At the PBE+D3(BJ) level, an ultrathin sheet of SnSSe (two layers, parallel, S over S) (remark: doubtful) shows an ionization potential of 5.84 eV. At the r2SCAN+rVV10 level, ZrTiNbN3 in No. 156 shows an atomic volume of 10.8 Å³/atom.